Simulation summary

## cubic Hf1 Mg1 Ni1 Zn1 (space group #216)
DFT (PBEsol) results
intrinsic resistivity at 300 K: 25 μΩ·cm

## tetragonal As1 In1 Pt5 (space group #123)
DFT (PBEsol) results
intrinsic resistivity at 300 K: 15 μΩ·cm

## rhombohedral Mo6 V1 (space group #166)
r2SCAN meta-GGA results
intrinsic resistivity at 300 K: 6 μΩ·cm

## tetragonal B2 Mo1 W2 (space group #127)
DFT (PBEsol) results
intrinsic resistivity at 300 K: 20 μΩ·cm

## CaZn2Al2 (space group P4/nmm)
DFT (PBEsol) results
intrinsic resistivity at 300 K: 11 μΩ·cm

## rhombohedral Mo4 Ta1 Ti1 W2 (space group #166)
DFT (PBEsol) results
intrinsic resistivity at 300 K: 5 μΩ·cm

## rhombohedral Ca1 Li1 Pd1 Zn1 (space group #160)
r2SCAN meta-GGA results
intrinsic resistivity at 300 K: 22 μΩ·cm

## trigonal Hf1 N3 Y2 (space group #164)
r2SCAN meta-GGA results
intrinsic resistivity at 300 K: 15 μΩ·cm

## ZrNbN2 (space group Pmma), on the lattice of TaNbN2
r2SCAN meta-GGA results
intrinsic resistivity at 300 K: 22 μΩ·cm

## BaZnAlSi2 (space group I-4m2)
DFT (PBEsol) results
intrinsic resistivity at 300 K: 39 μΩ·cm

## tetragonal Ga1 Mg1 Pd2 Sr1 (space group #119)
DFT (PBEsol) results
intrinsic resistivity at 300 K: 12 μΩ·cm

## orthorhombic Hf1 Mo1 Nb1 (space group #74)
r2SCAN meta-GGA results
intrinsic resistivity at 300 K: 24 μΩ·cm

## MgLaAuGe2 (space group I-4m2)
DFT (PBEsol) results
intrinsic resistivity at 300 K: 64 μΩ·cm

## tetragonal Ag1 Li1 Ti4 (space group #123)
r2SCAN meta-GGA results
intrinsic resistivity at 300 K: 41 μΩ·cm

## orthorhombic N2 Ti1 V1 W2 (space group #44)
r2SCAN meta-GGA results
intrinsic resistivity at 300 K: 27 μΩ·cm

## Mo5CuAl2 (space group P-4m2)
r2SCAN meta-GGA results
intrinsic resistivity at 300 K: 102 μΩ·cm